We ran PBEsol at r2SCAN's lattice on a N–Sn defect pair (N_{i}–Sn_{Si}) in diamond cubic silicon (Fd-3m, No. 227) (charge +1, Cs symmetry, local vibrational mode: the highest of 3) (remark: the structure may be metastable in r2SCAN) and found that its harmonic wavenumber (64-site cell, one k-point) is 922 cm-1.